We ran r2SCAN on AlGeTe₃ (P3̄1m, no. 162) and found that its net spin moment is 0.0 μB/atom.

When a Ge/Ge₀.₀₃₁₂₅Si₀.₉₆₈₇₅ heterostructure on a (001) Si₀.₇₅Ge₀.₂₅ substrate is calculated with HSE06 with spin–orbit coupling, the conduction-band edge of the second layer above that of the first layer is -0.527 eV, the valence-band edge of the first layer above that of the second layer is 0.914 eV, the computed E_g(first layer) is 0.583 eV and the computed E_g(second layer) is 0.970 eV.

When hexagonal YGa₂(101̄1) on top of rhombohedral MgCN₂(011̄2) is calculated with r2SCAN+rVV10 (remark: this method failed a lab check: work of separation), the work of separation W_sep is 0.561 J m-2.

We ran r2SCAN+rVV10 with HSE06 band edges on rhombohedral Bi₂Te₂Se(0001) on top of rhombohedral Ge₄As₂Te₇(0001) and found that its valence-band edge of the film above that of the substrate is -0.823 eV.

When orthorhombic NaMgF₃(010) on top of hexagonal GaN(112̄0) is calculated with r2SCAN+rVV10, the work of separation W_sep is 1.53 J m-2, the shortest nearest-neighbor distance across the interface is 2.06 angstrom and the interface dipole (ID) is -1.04 eV.

When Im-3m Na(100) on Fd-3m SrPd2(100) is calculated with r2SCAN+rVV10, the work of separation W_sep is 1.27 J m-2, the shortest nearest-neighbor distance across the interface is 2.76 angstrom and the contact potential difference Φ(film) − Φ(substrate) is -1.20 eV.

We ran r2SCAN+rVV10 with HSE06 band edges on P21/c As2Se3(010) on Fm-3m SrSe(100) and found that its valence-band edge of the film above that of the substrate is -0.376 eV and its conduction-band edge of the film above that of the substrate is -1.35 eV.

When Rh(001) on YTaO4(−111) (M′-fergusonite structure) is calculated with r2SCAN+rVV10 with HSE06 band edges, the n-type Schottky barrier is 2.29 eV.